Calculated properties

Formula	Symmetry	Case	expt.	Theory	Remark	Conduction-band effective mass [m_0]
ZrPtS4	C2/m	-	-	r2SCAN+rVV10	-	0.39
ordered Mg₀.₇₅Zn₀.₂₅O	Imm2	ε = +2% along [100], all other strain components zero	-	rSCAN	-	0.32
YSc₂InN₄	Cccm	-	-	revPBE	-	0.29
Nb2O5	Pbam	-0.5% uniaxial strain along [010]	unstrained Nb2O5 (phase not stated): electron mass = 3 m_e (density-of-states)	r2SCAN	doubtful	1.06
Ba2ZnS3	P-6	-	-	PBE	-	0.57
cubic perovskite cesium lead bromide	-	uniaxial strain ∥ [111]: -0.8%	-	r2SCAN	-	0.23
InSc₅N₆	Cm	-	-	r2SCAN	-	0.56
K₂TaBiO₆	Fm3̄m	-	-	AM05	-	0.26
vacancy-ordered double perovskite rubidium hexabromostannate	Fm3̄m	(001) in-plane biaxial strain of -2.25%, no out-of-plane cell relaxation	-	GLLB-SC	-	0.37
HfSnSi₂O₈	I4̄m2	-	-	LDA	-	0.41
SrHCl (strontium hydride chloride)	P6₃/mmc	-	-	PBE	-	0.80
ordered Ge₂.₅Si₀.₅N₄	R3̄m	-	-	LDA	-	0.41
LaAgSe₂	P2₁2₁2₁	-	-	PBEsol	-	1.08
Cu₂InAlTe₄	I4̄	uniaxial strain ∥ [110]: +1.2%	-	LDA	-	0.05
Al3PAs2	Cmc21	+3% uniaxial strain along [010], other dimensions held	-	PBEsol	-	0.32
CaCH₂O₃Cl	C2/m	(001) in-plane biaxial strain of -0.5%	-	PBEsol	doubtful	3.37
NaBiTi2O6	P4mm	-	-	PBE	doubtful: it relaxed to a cell whose proportions differ from the given one's by over 8%	1.05
8H-zinc sulphide	P6₃mc	(0001) in-plane biaxial strain of +2%	unstrained ZnS (phase not stated): electron mass = 0.28 m_e (300 K)	GLLB-SC	-	0.20
ordered Cd₀.₇₅Zn₀.₂₅Se	P3m1	ε = +4.5% along [112̄0], all other strain components zero	-	PW91	-	0.07
natroxalate (NaCO₂)	-	ε = +1% along [010], all other strain components zero	-	PBEsol	-	2.90
GaScO₃	Cm	+5.4% [001]/[010] shear strain	-	PBEsol	-	0.41
GeBi₃SbTe₇	P3m1	-	-	rVV10	-	0.11
ZrGeSi₂O₈	P2/m	-	-	SCAN	-	0.72
scheelite lanthanum niobate	-	(001) in-plane biaxial strain of +1%	-	PBEsol	doubtful	3.21
TiSi₂O₆	C222	-	-	PBE	doubtful	3.28
ordered Sc₀.₈₇₅In₀.₁₂₅N	C2/m	-	-	r2SCAN+D3(BJ)-ATM	doubtful	0.31
In6Se5S	-	sheet, +2% uniaxial strain along a shortest lattice vector	-	r2SCAN+D3(BJ)	-	0.20
ordered In₀.₅Al₀.₅Se	Cm	-	-	GLLB-SC	doubtful	0.34
CdSnSi₂O₆	C2/c	(001) in-plane biaxial strain of +2.4%	-	TPSS	-	1.65
ZrMo₂O₈ (zirconium molybdate)	-	2D slab, strained +0.5% along both in-plane axes	-	r2SCAN	-	0.66
HfZrTiO₆	Imm2	-	-	r2SCAN	doubtful	1.89
Pb2HfTiO6	P4mm	-2% biaxial strain in the (001) plane	-	PBEsol	doubtful	0.94